Calculated properties

Compound & Space group & Method & Remark & Electron effective mass [mₑ] \\
\hline
Ba3Lu4O9 & No. 155 & r2SCAN+D3(BJ) & - & 0.59 \\
Ba3GeSe5 & No. 140 & GLLB-SC & - & 0.60 \\
MgCd2ZnTe4 & No. 160 & mBJ & - & 0.18 \\
CsCuI2 & P4/nmm & r2SCAN+D4 & - & 0.42 \\
Sr2Nb2O7 & C2/m & GGA-PBEsol & doubtful & 1.96 \\
In2ZrN2 & R-3m & r2SCAN+D3(BJ) & - & 1.17 \\
BaCa2Bi2 & P-3m1 & GGA-PBEsol & - & 0.48 \\
BiP3O4F4 & P1 & r2SCAN+D3(BJ) & - & 0.77 \\
AuAlI4 & No. 82 & LDA+U & - & 0.30 \\
Li2CuRh3S6 & No. 148 & rMS-RPBEl & - & 0.38 \\
Al3As2Sb & P3m1 & SCAN & - & 0.33 \\
Na2PtS2 & No. 71 & DFT-LDA & doubtful & 0.38 \\
Zn4SSeTe2 & P3m1 & GGA-PBEsol & - & 0.10 \\
MgAl2HfN4 & No. 10 & HSE & - & 0.36 \\
Ga2BiPO8 & Cmmm & r2SCAN+D4 & doubtful: the gap is so narrow that the bands may be inverted & 0.19 \\
In3P2As & No. 186 & TM & - & 0.04 \\